Compound & Space group & System & Method & Remark & Result \\
\hline
Ag2 Fe1 K1 O8 V2 & #147 & neutral vanadium-on-Ag antisite, 42-atom supercell & HISS & not the ground state & theoretical gap between filled and empty levels 0.135 eV; net spin moment of the cell 15 μB; largest spin moment on one atom 3.826 μB \\
Ru7CoAl8 intermetallic & #65 & neutral Co-on-Al antisite (next to 8 Ru), 32-atom supercell & r2SCAN meta-GGA & - & density of states within about 0.4 eV of the Fermi level 0.686 states/eV per atom; spin polarisation near the Fermi level -1.19 %; net spin moment of the cell 3.874 μB; largest spin moment on one atom 2.206 μB \\
Y2ScAu intermetallic & #44 & (100) surface plane, 10.7 Å thick & v2-sregTM & - & density of states within about 0.2 eV of the Fermi level 1.243 states/eV per atom \\
Mg8Au3Sn2 intermetallic & #65 & (010) surface plane, 6.8 Å thick & DFT (PBEsol) & - & work function 4.42 eV \\